Relaxed structures from a DFT study of the reaction C2H2(g) → C2H2* (addition to dangling bonds; one C atom bonds to each site) at the two atoms of one dimer (bare Ge and bare Ge) on otherwise Cl-covered Ge(001)-2×1

They can include metastable forms and reference structures, such as a clean host or a free molecule. Learned potentials proposed many of the starting structures, and made any amorphous part.

A slab (C2Cl14Ge112H34), relaxed in r2SCAN+rVV10 with the first 64 atoms held:
162
Lattice="16.001 0 0 0 16.001 0 0 0 25" pbc="T T F"
H 2 0.829 6
H 6 0.829 6
H 10.001 0.829 6
H 14.001 0.829 6
H 2 3.171 6
H 6 3.171 6
H 10.001 3.171 6
H 14.001 3.171 6
H 2 4.829 6
H 6 4.829 6
H 10.001 4.829 6
H 14.001 4.829 6
H 2 7.171 6
H 6 7.171 6
H 10.001 7.171 6
H 14.001 7.171 6
H 2 8.83 6
H 6 8.83 6
H 10.001 8.83 6
H 14.001 8.83 6
H 2 11.172 6
H 6 11.172 6
H 10.001 11.172 6
H 14.001 11.172 6
H 2 12.83 6
H 6 12.83 6
H 10.001 12.83 6
H 14.001 12.83 6
H 2 15.172 6
H 6 15.172 6
H 10.001 15.172 6
H 14.001 15.172 6
Ge 2 2 7
Ge 6 2 7
Ge 10.001 2 7
Ge 14.001 2 7
Ge 2 6 7
Ge 6 6 7
Ge 10.001 6 7
Ge 14.001 6 7
Ge 2 10.001 7
Ge 6 10.001 7
Ge 10.001 10.001 7
Ge 14.001 10.001 7
Ge 2 14.001 7
Ge 6 14.001 7
Ge 10.001 14.001 7
Ge 14.001 14.001 7
Ge 0 2 8.414
Ge 4 2 8.414
Ge 8.001 2 8.414
Ge 12.001 2 8.414
Ge 0 6 8.414
Ge 4 6 8.414
Ge 8.001 6 8.414
Ge 12.001 6 8.414
Ge 0 10.001 8.414
Ge 4 10.001 8.414
Ge 8.001 10.001 8.414
Ge 12.001 10.001 8.414
Ge 0 14.001 8.414
Ge 4 14.001 8.414
Ge 8.001 14.001 8.414
Ge 12.001 14.001 8.414
Ge 4.028 0 9.822
Ge 7.978 0 9.823
Ge 12.033 0 9.82
Ge 15.975 0 9.821
Ge 4.029 4.002 9.824
Ge 7.98 4.002 9.826
Ge 12.029 4 9.824
Ge 15.965 4.002 9.826
Ge 4.023 8 9.82
Ge 7.976 8 9.817
Ge 12.032 8 9.822
Ge 15.966 8.001 9.82
Ge 4.026 12 9.822
Ge 7.979 12 9.826
Ge 12.027 12 9.825
Ge 15.964 11.999 9.827
Ge 2.001 0 11.159
Ge 10.008 -0.001 11.157
Ge 1.998 3.999 11.155
Ge 10.006 4.005 11.17
Ge 1.994 8.002 11.152
Ge 10 8 11.152
Ge 1.996 12.002 11.156
Ge 10.005 11.994 11.172
Ge 6.002 0.001 11.306
Ge 14.005 -0.001 11.308
Ge 6.007 4.003 11.311
Ge 13.993 4.012 11.321
Ge 6 8.002 11.295
Ge 14.003 7.999 11.315
Ge 6.002 12.003 11.306
Ge 13.991 11.986 11.322
Ge 2.001 2.001 12.534
Ge 10.014 1.996 12.534
Ge 1.991 6.002 12.526
Ge 10.04 6.013 12.542
Ge 1.99 10 12.53
Ge 10.03 9.985 12.543
Ge 2 14.001 12.534
Ge 10.012 14.002 12.536
Ge 6.004 2 12.762
Ge 14 2 12.761
Ge 6.003 6.014 12.761
Ge 13.957 6.01 12.787
Ge 5.993 9.994 12.753
Ge 13.953 9.987 12.788
Ge 6.002 14.002 12.762
Ge 13.999 13.999 12.761
Ge 0.089 2.001 14.076
Ge 3.915 1.999 14.075
Ge 8.097 1.996 14.069
Ge 11.92 2.007 14.086
Ge 0.074 6 14.064
Ge 3.907 6.004 14.064
Ge 8.109 6.014 14.062
Ge 11.889 6.17 14.149
Ge 11.885 9.823 14.147
Ge 0.071 10.001 14.064
Ge 3.905 10.001 14.069
Ge 8.089 9.985 14.054
Ge 0.087 14 14.075
Ge 3.912 14.002 14.076
Ge 8.093 14.008 14.071
Ge 11.92 13.99 14.087
Ge 8.982 8.011 15.238
Ge 0.739 0 15.33
Ge 3.259 0.001 15.332
Ge 8.751 0.001 15.333
Ge 0.738 4.006 15.327
Ge 3.261 4.005 15.319
Ge 8.79 4.001 15.286
Ge 11.314 4.061 15.281
Ge 0.724 8.001 15.318
Ge 3.246 8 15.318
Ge 11.306 11.933 15.274
Ge 0.734 11.995 15.326
Ge 3.256 12 15.325
Ge 8.784 11.994 15.275
Ge 11.273 15.999 15.338
Ge 11.502 7.995 15.866
H 7.097 6.411 17.137
C 7.495 7.406 17.166
Cl 4.035 4.034 17.335
Cl 8.026 3.998 17.328
Cl 11.974 4.043 17.341
Cl 4.003 7.992 17.348
Cl 15.969 7.999 17.338
C 7.986 8.514 17.276
Cl 11.949 11.94 17.341
Cl 4.01 11.987 17.345
Cl 8.061 11.99 17.337
Cl 0.004 0.001 17.353
Cl 3.997 0.005 17.354
Cl 8.001 -0.001 17.353
Cl 0.013 4.005 17.354
Cl 0.002 11.997 17.35
Cl 11.995 15.999 17.366
H 8.245 9.52 17.556
